Calculated properties

An O atom (bonded to 2 In and 1 Ga; 3.51 Å from the defect) at interstitial H (charge -1; as H on metal; nearest metals In at 1.8 Å, In at 2.2 Å, In at 2.5 Å, Ga at 3.0 Å and Ga at 3.2 Å) in a-InGaO (In:Ga = 1:1) was studied in LAK on r2SCAN geometries (remark: such values missed their lab check; a learned potential made the glass; usually not the lowest form at this charge), where its quadrupole coupling C_Q of ¹⁷O equals 4.26 MHz.
Within r2SCAN-D4//ωB97X-D3(BJ), the gas-phase dissociation MgCp(tBu) → Mg(tBu) + Cp (remark: not checked against measurements) is found to have a bond dissociation energy at 0 K of 3.39 eV.
Within DFT (r2SCAN), interstitial H near the interface of Al2O3 on 4H-SiC(0001) (3.8 Å into the amorphous Al2O3 from interface 2, the C face, (000-1), of 4H-SiC against Al2O3, bonded to 2 O at charge +1, bonded to 1 O at charge -1, Fermi level at the VBM of 4H-SiC, against H2 molecules) (remark: one site in one model; involves a charge that breaks a bond of the interface's own; the H stays a proton, with its electrons on the stack's own atoms; not checked against measurements) is found to have a formation energy (charge -1) of 0.00 eV.
Within PBEsol at r2SCAN's lattice, a C–vacancy defect pair (C_As–V_B) in cubic boron arsenide (charge 0, C3v symmetry, local vibrational mode: the 3rd highest of 5, mostly of atoms other than the defect's C, 2-fold degenerate, in a phonon gap) (remark: its lab check passed, but had no case like this; another spin is lower in r2SCAN) is found to have a harmonic wavenumber (64-site cell, one k-point) of 528 cm-1.